Calculated properties

Q: What does DFT (r2SCAN) give for interstitial N in the Si₄O₅N₂/Si(001) interface region (1.5 Å into the Si from interface 2, bonded to 3 Si at charge +1, bonded to 2 Si at charge -1) (remark: one site in one model; shallow levels aren't counted; includes a wider rearrangement of the stack; its rebonding leaves an atom further out short of a bond; the defect moves or rebonds away from this site)?
A: The stable charge state at the Si VBM is 1 e and the thermodynamically stable charge state for EF at the Si CBM is -1 e.

Q: What does DFT (r2SCAN) give for V_O near an interface of HfO₂/SiO₂/Si(001) (1.8 Å into amorphous HfO₂ from interface 3 (the second SiO₂/HfO₂ interface), site bonded to 3 Hf) (remark: one site in one model; shallow levels aren't counted; a lower structure may be missing)?
A: The stable charge state at the Si VBM is 2 e and the thermodynamically stable charge state for EF at the Si CBM is 1 e.